Al3NP2 (P3m1)
functional: DFT (r2SCAN)
hole effective mass (harmonic mean over directions): 0.397 m_0

Ga4TeS3H4 (P1)
functional: r²SCAN+D3(BJ)
hole effective mass (harmonic mean over directions): 0.330 m_0
maximum zone-centre vibrational frequency of the computational cell: 4358 1/cm

Zn3CdSeS2Te (Cm)
functional: DFT (r2SCAN)
remark: doubtful
hole effective mass (harmonic mean over directions): 0.379 m_0

K2Fr4I5Br (C2/m)
functional: DFT-PBEsol
remark: doubtful
hole effective mass (harmonic mean over directions): 1.229 m_0